Calculated properties

Compound	Space group	Functional	avg. Bader charge (Sr) [e]	avg. Bader charge (V) [e]	avg. Bader charge (S) [e]
orthorhombic VSr2S4	#34	r2SCAN+rVV10	1.55	1.57	-1.17